[r2SCAN] cubic KIrIn₃ in Pm3̄m: unscreened plasma energy of the conduction electrons = 2.79 eV, lowest plasmon energy = 10.61 eV, total solar absorptance of an opaque surface = 60 %, luminous transmittance of a 10 nm thick film = 25 %, avg. Im ε_inter for λ from 800 to 2500 nm = 1.8
[r2SCAN] tetragonal Na₇O₂Br₃ in I4/mmm: effective hole mass parallel to the ab plane = 4.3 m0
[r2SCAN] Ce3RhPt2InPb2 in Amm2: net spin moment = 0.11 Bohr magnetons per atom
[r2SCAN] tetragonal Sc₅SiSe₄ in I4/m: 16 component of the elastic stiffness tensor in Voigt notation = 14.6 GPa
[r2SCAN] Ag6Zn2Ga in C2/c: average Bader charge of Ag = -0.16 e, average Bader charge of Zn = 0.33 e, average Bader charge of Ga = 0.27 e
[r2SCAN] orthorhombic Sc₂Ru₅P₃ in Cmc2₁: ωp = 1.72 eV, Fermi-surface rms average of vF = 1.96 ×10⁵ m/s, product of resistivity and mean free path = 35.4 ×10⁻¹⁶ Ω m², ωp,min = 1.45 eV, maximum plasma frequency = 2.16 eV, ρ0λ along the best axis = 22.4 ×10⁻¹⁶ Ω m²
[r²SCAN+U+rVV10] monoclinic NaMnInBr₄ in P2₁/m: effective hole mass along the crystallographic c axis = 0.65 m0, mh* along b = 2.1 m0, hole effective mass along a* = 9.4 m0
[r2SCAN] trigonal SrCaZn₂Ge₂ in P3̄m1: Zn 3d orbital occupancy per atom = 10, normalized first moment of the occupied Zn 3d projected density of states about EF = -7.89 eV, Ge 4s orbital occupancy per atom = 1.7, normalized first moment of the occupied Ge 4s projected density of states about EF = -8.77 eV, Ge 4p orbital occupancy per atom = 4.3, normalized first moment of the occupied Ge 4p projected density of states about EF = -2.41 eV
[r2SCAN] tetragonal Sc₅Ru₃ in P4/mmm: ρλ figure of merit along the worst transport axis = 20.3 ×10⁻¹⁶ Ω m²
[r²SCAN+U shifted to the HSE06 gap] ZnMn2O4 in I41/amd: static refractive index n(0) = 2.12, ion-clamped dielectric constant = 4.49, refractive index at 589 nm = 2.20, long-wavelength refractive-index anisotropy = 0.275, Δn(589 nm) = 0.288, Abbe coefficient = 16 [lab value: refractive index = 2.1 (at 589 nm, least principal value)]
[r²SCAN+rVV10] orthorhombic Sr₂PaSe₄ in Pbam: theoretical band gap = 0.86 eV
[r2SCAN] orthorhombic MgMnAlS₄ in Imma (remark: elastically unstable): calculated density = 2.91 g cm⁻³